{"formula": "Ga4InMgSe8", "sg": "F-43m", "xc": "WC", "enthalpy of formation [eV atom⁻¹]": -0.55}